Calculated properties

Calculations on Y3ThRu4 (R-3m) with r²SCAN yield a real part of the dielectric constant at a wavelength of 633 nm of -0.77 and an imaginary permittivity ε″ at 633 nm of 16.
With r²SCAN, we obtain for Ti₂Sb (Pnma) a real part of the dielectric constant at a wavelength of 633 nm of 1.7 and an imaginary permittivity ε″ at 633 nm of 19.